First-principles data

H/Si(110) at a coverage of one H on every top-layer Si atom, etch step (*Si)(*SiH)2Si(OCH3) + HCl(g) → (*Si)(*SiH)SiCl(OCH3) + *SiH2 (HCl breaking the Si-Si chain bond), A_cell = 1.25 nm²
functional: transition-state theory on HSE06-D3(BJ)//r2SCAN+rVV10 with a CCSD(T) cluster correction
remark: r2SCAN+rVV10 missed its lab check on barriers
log10 of the rate of crossing the barrier in s⁻¹ (from the gas at 1 Torr, per free site, 25 °C): -24.9
log10 of the rate of crossing the barrier in s⁻¹ (from the gas at 1 Torr, per free site, 250 °C): -12.9
log10 of the rate of crossing the barrier in s⁻¹ (from the gas at 1 Torr, per free site, 600 °C): -6.4
log10 of the rate constant of crossing the barrier in s⁻¹ (from the adsorbed state, 25 °C): -17.7

cubic Sc2O3 [Ia-3], N on O's site next to Zr on Sc's site, charge -2, C1 symmetry, local vibrational mode: the only one
functional: RPBE at r2SCAN's lattice
remark: its lab check passed, but had no case like this; may lie within the host's longitudinal optical band
harmonic wavenumber: 712 cm-1

Co on B's site in free-standing monolayer h-BN
functional: rev-vdW-DF2
remark: such values missed their lab check
transition level above valence band (+1/0): -0.40 eV
transition level relative to the vacuum level (+1/0): -6.38 eV
transition level above valence band (0/-1): 3.47 eV
transition level relative to the vacuum level (0/-1): -2.50 eV

HfF₄(1̄11) slab, reaction Hf(C2H5)* + 3 F* → Hf vacancy + HfF3(C2H5)(g) at a top Hf atom (originally bonded to 6 F), 1.78 nm² slab cell
functional: ωB97M-V//r2SCAN+rVV10
remark: not checked against measurements
desorption energy of the etch product: 2.98 eV

β-Ga₂O₃, selenium substitutional on oxygen, at the O site with 3 Ga neighbors (average distance 1.91 Å), spin moment 0 μB in the +2 charge state and 1 μB in the +1 charge state
functional: r²SCAN
remark: a lower electronic state was found; one charge is never the lowest (negative U); from an extrapolated curve; such values missed their lab check
relaxation energy (charge +1, from the geometry of charge +2): 2.17 eV

Re_1 on Cu(111)
functional: transition-state theory on r2SCAN+rVV10
remark: this method missed its lab check on barriers; only a scale, as the barrier is under 3 kT
rate per path of hopping in the easiest direction (25 °C): 5.1e+11 s⁻¹
rate per path of hopping in the easiest direction (100 °C): 6.1e+11 s⁻¹
rate per path of hopping in the easiest direction (250 °C): 7.4e+11 s⁻¹
rate per path of hopping in the easiest direction (400 °C): 8.2e+11 s⁻¹

BaF2(111), reaction Ba* + 2 F* + H(Me2amd)(g) → Ba vacancy + BaF(Me2amd)(g) + HF(g) (Me2amd = N,N'-dimethylacetamidinate) at a top Ba atom (originally bonded to 7 F), 1.48 nm² cell
functional: rev-vdW-DF2//r2SCAN+rVV10
remark: r2SCAN+rVV10 missed its lab check on which materials etch
overall reaction energy per atom removed: 6.14 eV

AlN(101̄0) passivated with one NH₂ group on every outermost Al and one H atom on every outermost N, band of the Al-N stretch of NH2 bonded to Al (one mode per cell) at the reacting site after the step N-H* + Hf(NEtMe)4 → N-Hf(NEtMe)3* + HNEtMe, 0.9 nm² per periodic cell
functional: PBEsol
remark: the product may have lower forms
mean length of the stretching bonds: 1.840 Å

a-GeSe, one H2O molecule
functional: r2SCAN+rVV10
remark: not checked against measurements; a learned potential made the glass; in some cells a lower path may be missing, or what the saddle joins is unconfirmed, or the barrier is only a lower bound for its path
barrier to permeation (highest point of the easiest path through the glass, relative to the free gas, median over 5 cells): 0.61 eV
barrier to permeation with zero-point energy (highest point of the easiest path through the glass, relative to the free gas, median over 5 cells): 0.67 eV
barrier to diffusion (highest point of the easiest path through the glass, relative to the lowest site, median over 5 cells): 1.10 eV
barrier to diffusion with zero-point energy (highest point of the easiest path through the glass, relative to the lowest site, median over 5 cells): 1.08 eV

rearranged form of amorphous SiO2 with OH, then modified (added HCl: 0.7 per nm²), recoil ejection of H from the surface, kick along the outward normal to the H atom and not to its ligands, which has 1 H-Cl bond to the surface or its ligands and lies 0.71 Å below the highest atom, 1.45 nm² cell at 0 K
functional: r²SCAN
remark: a learned potential made the glass
length of its H-Cl bond to the surface or its ligands (before the kick): 1.32 Å
Bader charge of the kicked H (before the kick): 0.45 e
mean Bader charge of the Cl bonded to it (before the kick): -0.47 e

bare TiN(100) surface, one impact of a neutral 25 eV Ar atom, incident along the normal, aimed at a point 0.1 Å from the middle of the widest gap between the top atoms, trajectory axis 1.40 Å from a surface-top N and 1.58 Å from another surface-top N, slab temperature 0 K, at maximum force on the projectile
functional: r²SCAN
remark: not checked against measurements; one trajectory, not a mean
potential energy (relative to the slab at rest and the projectile far away): 14.59 eV

In3AlAs4 [P-43m], Li on Al's site, an ordered alloy
functional: DD-RSH-CAM
remark: not converged with the cell's size
zero phonon line (electron capture at charge -1): 0.94 eV
relaxation energy (electron capture at charge -1): 0.35 eV
mean phonon energy (electron capture at charge -1): 24 meV
lower bound on the Huang Rhys factor (electron capture at charge -1): 14.3
classical barrier to nonradiative capture (electron capture at charge -1): 0.26 eV
emission peak if radiative (electron capture at charge -1): 0.60 eV

V₂N [No. 162], platinum interstitial migration
functional: r²SCAN
Bader charge of Pt (at the transition state): -1.09 e
magnetic moment of Pt (at the transition state): 0 μB
relaxation volume (at the transition state): 17.5 Å³
shortest Pt-V distance (at the transition state): 2.21 Å
shortest Pt-N distance (at the transition state): 2.55 Å

the gas-phase dissociative ionization e⁻ + LaCp2(SiH3) → LaCp(SiH3)⁺ (rearranged) + Cp + 2 e⁻
functional: r2SCAN-D4//ωB97X-D3(BJ)
remark: not checked against measurements
thermochemical threshold energy at 0 K: 9.14 eV

Br adsorbed on clean W(110), coverage 4.7 nm⁻², reaction Br(g) → Br(surface), 0.85 nm² slab cell
functional: r2SCAN+rVV10
remark: this method missed its lab check
mean reaction energy (from zero up to this coverage): -4.05 eV

gas-phase dissociative electron attachment e⁻ + ScCl2(OtBu) → ScCl(OtBu)⁻ + Cl
functional: B2GP-PLYP-D3(BJ)//ωB97X-D3(BJ)
remark: not checked against measurements
thermochemical threshold energy at 0 K: 4.30 eV

Ru(101̄1) with one top-layer Ru atom replaced by Ni
functional: r2SCAN+rVV10 on rescaled rev-vdW-DF2 geometries
remark: the same calculation in rev-vdW-DF2 missed its lab check on pure metals
substitution energy (Ni taken from ferromagnetic solid Ni, Ru returned to solid Ru): -0.17 eV
segregation energy (from the like site 4.4 Å deep, negative if this site is favored): -0.62 eV

gaseous Ni(acac), name: (acetylacetonato)nickel
functional: binary-encounter-Bethe (BEB) theory on G0W0 levels//ωB97X-D3(BJ)
remark: not checked against measurements
peak total electron-impact ionization cross section: 20.5 Å²
electron energy at the peak of the ionization cross section: 88 eV

amorphous InGaZnO_x (In/Ga/Zn molar ratio 1/2/1), Zn atom (bonded to 3 O and 1 H; to 4 O without the defect; 2.21 Å from the defect) at interstitial H (charge -1; as H on metal; nearest metals Ga at 1.6 Å, Zn at 2.2 Å, Zn at 2.6 Å, Ga at 3.1 Å and Ga at 3.2 Å)
functional: LAK on r2SCAN geometries
remark: such values missed their lab check; a learned potential made the glass; usually not the lowest form at this charge; includes a lasting rearrangement of the glass
quadrupole coupling C_Q of ⁶⁷Zn: 38.4 MHz

(001)-oriented monoclinic ZrO₂ after surface hydroxylation (7.5 × 10¹⁴ OH/cm² in bridging sites), O atom (in C6H17HfN2O; bonded to H and Hf, and to Zr of the surface) of the adsorbed product of the step O-Hf(NEtMe)3* + H2O → O-Hf(NEtMe)2(OH)* + HNEtMe (earlier: Hf(NEtMe)4 binds at O-H and loses NEtMe as HNEtMe), at a coverage of 0.93/nm²
functional: HSE06 ΔSCF on r2SCAN+rVV10 geometries
remark: not checked against measurements; the product may have lower forms
core-level O 1s binding-energy shift (relative to O bonded to 2 H in gaseous H2O): -3.17 eV

substrate-free Hf₀.₅Zr₀.₅O₂ film 6 cation layers thick, cut parallel to the (1̄11) plane of the monoclinic P21/c crystal, Hf and Zr in alternate planes, bare, doped with 1 Si for Hf per 44 Å² cell, dopants in the outermost cation layer
functional: r2SCAN+rVV10
remark: not checked against measurements
mean change on doping in the bond vectors of cation layer 1 (counted from the face near the dopants): 0.60 Å
mean change on doping in the bond vectors of cation layer 2 (counted from the face near the dopants): 0.12 Å
mean change on doping in the bond vectors of cation layer 3 (counted from the face near the dopants): 0.05 Å
mean change on doping in the bond vectors of cation layer 4 (counted from the face near the dopants): 0.02 Å
mean change on doping in the bond vectors of cation layer 5 (counted from the face near the dopants): 0.01 Å
mean change on doping in the bond vectors of cation layer 6 (counted from the face near the dopants): 0.01 Å

wurtzite ZnS doped with 33.3% Cd on the cation sites, zero stress, one Zn₃₂Cd₁₆S₄₈ special quasirandom structure (SQS)
functional: r2SCAN+rVV10
mean Born effective charge of Zn (perpendicular to c): 1.97 e
mean Born effective charge of Zn (along c): 2.06 e
mean Born effective charge of Cd (perpendicular to c): 2.07 e
mean Born effective charge of Cd (along c): 2.17 e
mean Born effective charge of S (perpendicular to c): -2.00 e
mean Born effective charge of S (along c): -2.10 e

Li-Si co-doped wurtzite AlN with 4.17% Li and 8.33% Si on the cation sites, zero stress, one Al₄₂Si₄Li₂N₄₈ special quasirandom structure (SQS)
functional: HSE06 on r2SCAN+rVV10 geometries
remark: this method missed its lab check
theoretical band gap (counting any defect levels): 4.7 eV

interstitial O near the SiO₂/Si₀.₇₅Ge₀.₂₅(001) interface, with the Si₀.₇₅Ge₀.₂₅ strained to Si, 3.7 Å inward from interface 2 in amorphous SiO₂, bonded to 1 O + 1 Si at q = 0 and to 2 Si at q = -2
functional: HISS
remark: one site in one model; the defect moves or rebonds away from this site; its depth differs with its charge; the same calculation in HSE06 missed its lab check
transition level above valence band of Si0.75Ge0.25 (-1/-2): 0.89 eV

polar Pca2₁ HfO₂ with anion-site N at 3.12% and charge-compensating O vacancies at 1.56% of the O sites, (111) film, -2% biaxial strain, Hf₃₂O₆₁N₂ supercell, uniform polarization reversal via the tetragonal phase
functional: LDA
remark: not checked against measurements; the tetragonal structure is distorted
switching barrier: 59.1 meV per formula unit
energy of the reversed state relative to the start, with the dopants left in place: 29.2 meV per formula unit
spontaneous polarization (half the charge switched along c): 55.2 μC/cm²

amorphous InGaZnO_x (In/Ga/Zn molar ratio 2/1/2), O atom (bonded to 4 In; 3.75 Å from the defect) at an O vacancy (charge 0; the missing O was bonded to 1 In, 1 Ga and 1 Zn; nearest metals Ga at 1.7 Å, Zn at 1.8 Å, Zn at 2.6 Å, In at 2.9 Å and Ga at 3.7 Å)
functional: r²SCAN
remark: such values missed their lab check; a learned potential made the glass
quadrupole coupling C_Q of ¹⁷O: -3.03 MHz
field-gradient asymmetry η: 0.33

amorphous In₂O₃, In atom (with a share of the trapped electrons; neighbours O at 2.14, 2.17, 2.19, 2.21 and 2.32 Å; nearest metal In at 3.00 Å; 2.94 Å from the defect) at interstitial H (charge -1; as a hydroxyl; nearest metals In at 2.3 Å, In at 2.6 Å, In at 2.7 Å, In at 2.9 Å and In at 3.0 Å)
functional: HSE06 on r2SCAN geometries
remark: such values missed their lab check, which had only other elements; a learned potential made the glass; metals trap two of the electrons, and in HSE06 such forms are almost never as stable as charge +1; includes a lasting rearrangement of the glass
quadrupole coupling C_Q of ¹¹⁵In: -146 MHz
field-gradient asymmetry η: 0.84

step (CH₃)₂NNH₂* → CH₃N(CH₂)NH₂* + H* on hfac-precovered Rh(111) (1.3 hfac/nm²), 1.57 nm² cell, hfac: hexafluoroacetylacetonate
functional: r2SCAN+rVV10//rev-vdW-DF2
remark: the same calculation in rev-vdW-DF2 missed its lab check on clean surfaces' barriers; any barrier to entering the layer is left out; the slab's lower magnetic state isn't used
energy of the transition state relative to the gas-phase reactant: -1.81 eV

F⁻ attack on a Sn(OH)₃-OSn(OH)₃ cluster representing SnO₂ with Sn–O bond rupture in aqueous medium, no further explicit waters, etchant at 1 mol/L, an alternative to the lowest path found, a path on which the metal first binds the new group
functional: LC-ωPBE-D3(BJ)/SMD//B3LYP-D4
remark: this method missed its lab check; the metal has fewer neighbors than in many solids, so may react far more easily than its film; the metal may hold too few waters; with so few waters the barrier may be far off; ωB97M-V's barriers on metals are below measured ones; forms with a further bridge, which can be much lower, were left out
Gibbs energy barrier at 25 °C (largest rise from the reactants or any minimum reached first): 112.5 kJ/mol

rutile TiO2 [P42/mnm], Ag on Ti's site, charge 0, spin 1/2, about D2h symmetry, nucleus: Ti with 6 O at 1.90 to 2.01 Å, 3.6 Å from the atom with the most spin, mean of 4 alike
functional: r2SCAN on HSE06 geometries
remark: this charge is never the stable one
net spin on the atom (in its Voronoi cell): 0.015 electrons

HfO₂ [No. 29], carbon–tantalum complex (C(O)–Ta(Hf)), charge 0, spin 1/2, on the O site with 3 Hf at a mean 2.10 Å, about C1 symmetry, nucleus: O with 2 Hf at 2.05 to 2.16 Å and 1 Ta at 2.11 Å, 2.69 Å from the atom with the most spin
functional: HSE06
remark: this charge is never the stable one; the electron may be partly the host's own
net p spin on the atom (in its PAW sphere): 0.029 electrons

amorphous Al2O3 on amorphous InGaZn4O7, Zn atom (bonded to 3 O at 1.89 to 1.96 Å; 2.5 Å from the defect's centre; 3.1 Å into the amorphous InGaZn4O7 from the interface) at an O vacancy (charge +2; 2.2 Å into the amorphous InGaZn4O7 from the interface) in a stack
functional: r2SCAN ΔSCF on HSE06 geometries
remark: atoms' shifts narrowly missed their lab check; one small model of the interface
core-level Zn 2p binding-energy shift (relative to the mean line inside the amorphous InGaZn4O7 without the defect): 1.75 eV